r²SCAN+rVV10 gives Sc-doped wurtzite AlN with Sc on 27.1% of cation sites ((0001)-oriented film at -1% biaxial strain, single Al35Sc13N48 special quasirandom structure) a mean Born effective charge of Al (perpendicular to c) of 2.61 e, a mean Born effective charge of Al (along c) of 2.73 e, a mean Born effective charge of Sc (perpendicular to c) of 3.00 e, a mean Born effective charge of Sc (along c) of 3.18 e, a mean Born effective charge of N (perpendicular to c) of -2.72 e and a mean Born effective charge of N (along c) of -2.85 e.

r²SCAN+rVV10 predicts that B-doped wurtzite AlN with B on 6.25% of cation sites (0 GPa, Al45B3N48 quasirandom supercell, single configuration) has a mean Born effective charge of Al (perpendicular to c) of 2.53 e, a mean Born effective charge of Al (along c) of 2.69 e, a mean Born effective charge of B (perpendicular to c) of 2.38 e, a mean Born effective charge of B (along c) of 2.35 e, a mean Born effective charge of N (perpendicular to c) of -2.52 e and a mean Born effective charge of N (along c) of -2.67 e.